Computed values

According to ωB97X-D3(BJ), gaseous Ru(allyl)I(CO)3⁺ (doublet, cation of: (allyl)tricarbonyliodoruthenium) has a largest C–Ru–I bond angle of 105 °, a smallest C-Ru-allyl angle of 92 degrees, a largest C-Ru-allyl angle of 123 degrees and a I-Ru-allyl angle of 132 degrees.

According to ωB97X-D3(BJ), gaseous RuI(CO)3⁻ (singlet, anion of: tricarbonyliodoruthenium) has a largest C–Ru–I bond angle of 170 °.